Computed values

At the r²SCAN+rVV10 level, an N dangling bond bonded to two Ga and one Al, close to the interface of Si₃N₄ on polar Al₀.₂₅Ga₀.₇₅N faces (1.0 Å into the Al0.25Ga0.75N from interface 2, the N face, (000-1), of Al0.25Ga0.75N against Si3N4, total charge 0, reaction: N-H + H′2 → N-H′ + HH′) (remark: one path at one site in one model; an end point may not be fully relaxed; more than one step, with one saddle converged; not checked against measurements) shows a transition state (TS) energy with the non-interacting neutral passivated defect and H₂ gas molecule as the reference of 2.30 eV.